crystal & space group & functional & volume per atom [Å³/atom] \\
\hline
Ga$_{2}$AlAs$_{3}$ (gallium aluminum arsenide) & P3m1, no. 156 & DFT (r2SCAN) & 22.8 \\